## clean Si(111)-2×2 with adatoms, band of the umbrella of CH3 bonded to Si (one mode per cell) at the reacting site after the step SiH3CH3(g) → SiH2CH3* + H* (at an adatom and the nearest rest atom (bare Si and bare Si)), 1.5 nm² supercell
PBEsol results
remark: the product may have lower forms
harmonic frequency: 1205 1/cm

## amorphous SiO2 with a surface OH density of 4.1 nm⁻², band of the bend of SiH bonded to two Cl and O (mixed with the skeletal bend at SiH bonded to two Cl and O; the higher in wavenumber of 2 such; one mode per cell) at the reacting site after the step O-H* + SiHCl3 → O-SiHCl2* + HCl, 1.5 nm² supercell
r2SCAN+rVV10 results
remark: such values missed their lab check in r2SCAN+rVV10; one small patch, and a learned potential made the glass; the product may have lower forms
harmonic frequency: 848 1/cm